Formula & Method & Remark & Unrelaxed work of adhesion [J/m^2] & Interlayer distance [angstrom] & WF of the contact [eV] & Sheet-induced vacuum level shift [eV] \\
\hline
PdTe2/ML SnSe junction & r2SCAN+rVV10 & - & 0.417 & 3.14 & 4.81 & -0.354 \\
monolayer TiS3 on AuAl2(111) & r2SCAN+rVV10 & the sheet didn't stay whole & 1.11 & 2.46 & 4.42 & 0.435 \\
TiTe2/ML PtTe2 junction & r2SCAN+rVV10 & - & 0.277 & 3.56 & 5.03 & -0.289 \\
monolayer MoSi2N4 on PtTe & r2SCAN+rVV10 & - & 0.301 & 3.51 & 4.76 & -0.175 \\